{"compound": "fourfold vacancy beside La in HfO2 at Δμ(O) = −3 eV", "method": "r2SCAN (Freysoldt)", "adiabatic detrapping energy of the first captured electron [eV]": 1.83, "correlation energy (U) [eV]": 0.667}